Computed values

Calculations on a 2D form of CdZnCl4 with DFT-PBE yield a lattice constant a of 3.754 Å, a lattice constant b of 12.99 Å, a mean distance to the nearest neighbour of 2.524 Å, a height between the outermost atoms of 2.996 Å, a shortest distance from Cd to its first shell of neighbours of 2.646 Å and a longest distance from Cd to its first shell of neighbours of 2.704 Å.